Simulation summary

We ran a mean-field microkinetic model on RPBE//rev-vdW-DF2 (worse than guessing on published processes) on thermal ALD of CoAl on Al/Co-terminated CoAl(110) from Co(iPr-amd)2, then Al(CH3CH(CH2)CH3)3 (doses: 10 Pa for 2 s then 100 Pa for 10 s, with 5 s purges, iPr-amd: N,N'-diisopropylacetamidinate) (remark: this model missed its lab check; the precursor already loosens a ligand as it lands; the model has no sink for the precursor's carbon, so any that stays limits growth; the precursor may be bound too weakly, as this method favours another spin; no growth of CoAl; that may be false, as this functional puts deposition too far uphill) and found that its net growth per cycle of aluminum at a deposition temperature of 100 °C is 0.00 atoms/nm², its net growth per cycle of cobalt at a deposition temperature of 100 °C is 0.00 atoms/nm², its net growth per cycle of aluminum at a deposition temperature of 200 °C is 0.00 atoms/nm², its net growth per cycle of cobalt at a deposition temperature of 200 °C is 0.00 atoms/nm², its net growth per cycle of aluminum at a deposition temperature of 300 °C is 0.00 atoms/nm² and its net growth per cycle of cobalt at a deposition temperature of 300 °C is 0.00 atoms/nm².
We ran a mean-field microkinetic model on rev-vdW-DF2 (worse than guessing on published processes) on thermal ALD of RuAl on Al-terminated RuAl(100) from RuO4, then Al(CH3)2Cl, then H2 (doses: 10 Pa for 2 s then 100 Pa for 10 s then 100 Pa for 10 s, with 5 s purges) (remark: this model missed its lab check; saturation is unsure, as dense layers rebuild the surface; no growth of RuAl, with solid Al2O3 favoured; that may be false, as this functional puts deposition too far uphill) and found that its net growth per cycle of aluminum at a deposition temperature of 100 °C is 0.00 atoms/nm², its net growth per cycle of ruthenium at a deposition temperature of 100 °C is 0.00 atoms/nm², its net growth per cycle of aluminum at a deposition temperature of 200 °C is 0.00 atoms/nm² and its net growth per cycle of ruthenium at a deposition temperature of 200 °C is 0.00 atoms/nm².
When thermal ALD of NiAl on Al/Ni-terminated NiAl(110) from Ni(tmeda)Cl2, then Al(N(CH3)2)3, then H2 (doses: 10 Pa for 2 s then 100 Pa for 10 s then 100 Pa for 10 s, with 5 s purges, tmeda: tetramethylethylenediamine) is calculated with a mean-field microkinetic model on optB88-vdW//rev-vdW-DF2 (worse than guessing on published processes) (remark: this model missed its lab check; the model has no sink for the precursor's carbon, so any that stays limits growth; no growth of NiAl, with solid AlN favoured; that may be false, as this functional puts deposition too far uphill; the co-reactant alone keeps depositing its own metal; not yet steady; a gap in growth may be false, as a full layer can jam in the model), the net growth per cycle of aluminum at a deposition temperature of 300 °C is 0.25 atoms/nm² and the net growth per cycle of nickel at a deposition temperature of 300 °C is 0.024 atoms/nm².
We ran a mean-field microkinetic model on optB88-vdW//rev-vdW-DF2 (worse than guessing on published processes) on thermal ALD of Al3Sc on Al/Sc-terminated Al3Sc(111) from Sc(acac)3, then Al(CH3)3, then H2 (doses: 10 Pa for 2 s then 100 Pa for 10 s then 100 Pa for 10 s, with 5 s purges, acac: acetylacetonate) (remark: this model missed its lab check; the model has no sink for the precursor's carbon, so any that stays limits growth; saturation is unsure, as dense layers rebuild the surface; no growth of Al3Sc, with solid Sc2O3 favoured; that may be false, as this functional puts deposition too far uphill) and found that its net growth per cycle of aluminum at a deposition temperature of 100 °C is 0.00 atoms/nm² and its net growth per cycle of scandium at a deposition temperature of 100 °C is 0.00 atoms/nm².
We ran a mean-field microkinetic model on r2SCAN+rVV10//rev-vdW-DF2 (worse than guessing on published processes) on thermal ALD of TiAl on Al-terminated γ-TiAl(110) from Ti(N(CH3)2)3Cp, then Al(CH3CH(CH2)CH3)3 (doses: 10 Pa for 2 s then 100 Pa for 10 s, with 5 s purges) (remark: this model missed its lab check; the model has no sink for the precursor's carbon, so any that stays limits growth; saturation is unsure, as dense layers rebuild the surface; the slab's lower magnetic state isn't used; no growth of TiAl, with solid TiC favoured; that may be false, as this functional puts deposition too far uphill) and found that its net growth per cycle of aluminum at a deposition temperature of 100 °C is 0.00 atoms/nm² and its net growth per cycle of titanium at a deposition temperature of 100 °C is 0.00 atoms/nm².
When thermal ALD of Al3Ta on Al-terminated Al3Ta(110) from Ta(N(CH3)2)5, then Al(CH3)3 (doses: 10 Pa for 2 s then 100 Pa for 10 s, with 5 s purges) is calculated with a mean-field microkinetic model on optB88-vdW//rev-vdW-DF2 (worse than guessing on published processes) (remark: this model missed its lab check; the model has no sink for the precursor's carbon, so any that stays limits growth; saturation is unsure, as dense layers rebuild the surface; the cycles deposit an excess of the co-reactant's metal, with solid C favoured; the co-reactant alone keeps depositing its own metal), the net growth per cycle of aluminum at a deposition temperature of 400 °C is 2.8 atoms/nm² and the net growth per cycle of tantalum at a deposition temperature of 400 °C is 0.00 atoms/nm².
When thermal atomic layer deposition of RhAl from RhF₆, followed by Al(CH₃)₂Cl and then H₂, on the mixed Al/Rh-terminated RhAl(110) surface (doses: 10 Pa for 2 s then 100 Pa for 10 s then 100 Pa for 10 s, with 5 s purges) is calculated with a mean-field microkinetic model on r2SCAN+rVV10//rev-vdW-DF2 (worse than guessing on published processes) (remark: this model missed its lab check; saturation is unsure, as dense layers rebuild the surface; self-limited growth; the amount may depend on the film's assumed reach; the outcome rests on a by-product's vapour pressure, which is very unsure; the cycles swing, perhaps falsely, and their mean is taken), the net growth per cycle of aluminum at a deposition temperature of 200 °C is 0.68 atoms/nm² and the net growth per cycle of rhodium at a deposition temperature of 200 °C is 0.87 atoms/nm².
We ran a mean-field microkinetic model on RPBE//rev-vdW-DF2 (worse than guessing on published processes) on thermal atomic layer deposition of Al₃Ti on Al-terminated Al₃Ti(110) using TiF₄ followed by Al(CH₃CH(CH₂)CH₃)3 (doses: 10 Pa for 2 s then 100 Pa for 10 s, with 5 s purges) (remark: this model missed its lab check; no growth of Al3Ti; that may be false, as this functional puts deposition too far uphill) and found that its net growth per cycle of aluminum at a deposition temperature of 100 °C is 0.00 atoms/nm² and its net growth per cycle of titanium at a deposition temperature of 100 °C is 0.00 atoms/nm².
We ran a mean-field microkinetic model on r2SCAN+rVV10//rev-vdW-DF2 (worse than guessing on published processes) on thermal IrAl ALD (substrate: Al/Ir-terminated IrAl(110), first pulse: Ir(CH₂CHCH₂)(CO)₃, second pulse: Al(CH₃CH(CH₂)CH₃)3) (doses: 10 Pa for 2 s then 100 Pa for 10 s, with 5 s purges) (remark: this model missed its lab check; growth from the precursor alone may be false; the model has no sink for the precursor's carbon, so any that stays limits growth; no growth of IrAl, with solid C favoured; that may be false, as this functional puts deposition too far uphill) and found that its net growth per cycle of aluminum at a deposition temperature of 100 °C is 0.00 atoms/nm², its net growth per cycle of iridium at a deposition temperature of 100 °C is 0.00 atoms/nm², its net growth per cycle of aluminum at a deposition temperature of 200 °C is 0.00 atoms/nm² and its net growth per cycle of iridium at a deposition temperature of 200 °C is 0.00 atoms/nm².
We ran a mean-field microkinetic model on rev-vdW-DF2 (worse than guessing on published processes) on thermal ALD of CuAl2 on Al-terminated θ-CuAl2(001) from Cu(P(CH3)3)Cp, then AlH(CH3)2 (doses: 10 Pa for 2 s then 100 Pa for 10 s, with 5 s purges) (remark: this model missed its lab check; the precursor already loosens a ligand as it lands; the model has no sink for the precursor's carbon, so any that stays limits growth; saturation is unsure, as dense layers rebuild the surface; the cycles deposit an excess of the co-reactant's metal, with solid Al4C3 favoured; the co-reactant alone keeps depositing its own metal) and found that its net growth per cycle of aluminum at a deposition temperature of 300 °C is 2.5e+06 atoms/nm² and its net growth per cycle of copper at a deposition temperature of 300 °C is 0.00 atoms/nm².